DFT results

- rock-salt silver bromide, neutral interstitial silver (Agᵢ), 32-atom cell, Ag-rich: revTPSS (remark: doubtful: it includes the strain energy of another functional's geometry) energy of formation 1.65 eV
- GaInO₆Sc₂ in R3, no. 146, neutral indium-on-scandium antisite (In_{Sc}) (site 1 of 2), 40-atom cell, from the pure elements: MACE-MPA-0 (machine-learned potential) energy of formation 4.89 eV
- Mg2InAl3O8 in Cm, neutral O vacancy (site 6 of 8), 56-atom cell, from the pure elements: SevenNet-l3i5 (machine-learned potential) energy of formation 5.12 eV
- S₂Te₂TiW in P-6m2, no. 187, neutral titanium-on-tellurium antisite (Ti_{Te}), 24-atom cell, from the pure elements: vdW-DF2 (remark: doubtful: it includes the strain energy of another functional's geometry) energy of formation -0.28 eV
- β-cobalt, neutral nitrogen interstitial defect (Nᵢ), 27-atom cell, from the pure elements: RPBE (remark: doubtful: it includes the strain energy of another functional's geometry) energy of formation 1.11 eV
- Cd₂S₄SeZn₃ in Cm, no. 8, neutral cadmium-site vacancy (V_{Cd}) (site 2 of 2), 30-atom cell, from the pure elements: PET-OMat-S (machine-learned potential) energy of formation 3.40 eV
- Sn2CSi5 in Cmm2, neutral Si vacancy (site 1 of 3), 32-atom cell, from the pure elements: vdW-DF-cx (remark: doubtful: it includes the strain energy of another functional's geometry) energy of formation 0.56 eV
- GePtTi in I-4m2, no. 119, neutral titanium-on-germanium antisite (Ti_{Ge}), under +0.8% of biaxial strain in the (001) plane (on the ordered crystal's own axes), 24-atom cell, from the pure elements: PBEsol energy of formation 2.12 eV
- InS (indium monosulfide) in P-6m2, no. 187, neutral indium-site vacancy (V_{In}) (site 2 of 2), under +3% of biaxial strain in the (0001) plane, 32-atom cell, In-rich: PET-OMat-S+D3(BJ) (machine-learned potential) energy of formation 2.81 eV
- Cd₃S₄Zn in P-43m, no. 215, neutral sulfur-site vacancy (V_{S}), 32-atom cell, from the pure elements: PBE (remark: doubtful: it includes the strain energy of another functional's geometry) energy of formation 1.92 eV
- AlGa₃N₄ in P3m1, no. 156, neutral fluorine interstitial defect (Fᵢ), 32-atom cell, from the pure elements: PBE energy of formation 0.69 eV
- eta-Hf₃N₂ in R-3m, no. 166, neutral nitrogen-site vacancy (V_{N}), 35-atom cell, N-rich: r2SCAN (remark: doubtful) energy of formation 4.09 eV
- Mo₄SSe₇ in P3m1, no. 156, neutral selenium-site vacancy (V_{Se}) (site 1 of 7), 36-atom cell, from the pure elements: rev-vdW-DF2 energy of formation 2.89 eV
- Li2TaSbO6 in R3, neutral Li interstitial, 40-atom cell, from the pure elements: PW91 (remark: doubtful: it includes the strain energy of another functional's geometry) energy of formation -0.53 eV
- PbSn₄Te₅ in I4/mmm, no. 139, neutral tin-site vacancy (V_{Sn}) (site 1 of 2), 30-atom cell, from the pure elements: PET-OMat-S (machine-learned potential) energy of formation 0.89 eV
- Sr2TiTaO6 in P4/mmm, neutral Sr vacancy, 30-atom cell, from the pure elements: PBE energy of formation 2.60 eV
- GeSb2Te4 in R3m, neutral Sb vacancy (site 2 of 2), 28-atom cell, from the pure elements: r2SCAN+rVV10 (remark: doubtful: it includes the strain energy of another functional's geometry) energy of formation 0.84 eV
- γ-MoC in P-6m2, neutral C interstitial, 36-atom cell, C-rich: LDA (remark: doubtful: it includes the strain energy of another functional's geometry) energy of formation 3.39 eV
- NbS₂ScSe₂ in P3m1, no. 156, neutral scandium-site vacancy (V_{Sc}), 24-atom cell, from the pure elements: LDA (remark: doubtful: it includes the strain energy of another functional's geometry) energy of formation 5.82 eV
- C (carbon) in Fd-3m, no. 227, neutral interstitial carbon (Cᵢ), 32-atom cell, from the pure elements: r2SCAN+D4 (remark: doubtful: it includes the strain energy of another functional's geometry) energy of formation 11.17 eV
- AlAs₃In₃P in P3m1, no. 156, neutral aluminum-on-phosphorus antisite (Al_{P}), 32-atom cell, from the pure elements: PBE+D3(BJ) (remark: doubtful: it includes the strain energy of another functional's geometry) energy of formation 2.91 eV
- Ge (germanium) in P4₃2₁2, no. 96, neutral monovacancy (V_{Ge}) (site 2 of 2), 24-atom cell, from the pure elements: Tersoff (force field) energy of formation 1.84 eV
- Ge₂SSe₃Sn₂ in R3m, no. 160, neutral tin-on-sulfur antisite (Sn_{S}), 32-atom cell, from the pure elements: PBE energy of formation 2.00 eV
- C₆Si₅Sn in P3m1, no. 156, neutral carbon-site vacancy (V_{C}) (site 2 of 6), 48-atom cell, from the pure elements: PET-OMat-S (machine-learned potential) energy of formation 3.58 eV
- AlRhTh in P31m, no. 157, neutral thorium-site vacancy (V_{Th}), 27-atom cell, from the pure elements: PET-MAD-S 1.6 (machine-learned potential) energy of formation 3.78 eV
- AuGa₂ in Fm-3m, no. 225, neutral gallium-on-gold antisite (Ga_{Au}), 24-atom cell, Ga-rich: PBEsol energy of formation 0.00 eV
- Ni₂Sc₂SnTe in R3m, no. 160, neutral scandium-site vacancy (V_{Sc}) (site 1 of 2), 24-atom cell, from the pure elements: PBEsol energy of formation 3.29 eV
- CaO₂₄P₆Ti₄ in R-3, no. 148, neutral titanium-site vacancy (V_{Ti}) (site 1 of 2), 35-atom cell, from the pure elements: PBE (remark: doubtful: it includes the strain energy of another functional's geometry) energy of formation 16.54 eV
- Ba2ZrTiO6 in Fm-3m, neutral Ba interstitial, 30-atom cell, from the pure elements: PBEsol (remark: doubtful) energy of formation 9.76 eV
- Mg₄O₈TiZr in C2/m, no. 12, neutral interstitial oxygen (Oᵢ), 28-atom cell, from the pure elements: WC (remark: doubtful: it includes the strain energy of another functional's geometry) energy of formation 1.21 eV
- Co₆MoTi in P-6m2, no. 187, neutral hydrogen interstitial defect (Hᵢ), 24-atom cell, from the pure elements: PBEsol energy of formation -0.14 eV
- ReAg2Cl6 in R-3, neutral Ag vacancy, 36-atom cell, from the pure elements: r2SCAN+rVV10 (remark: not the ground state; doubtful: it includes the strain energy of another functional's geometry) energy of formation 0.95 eV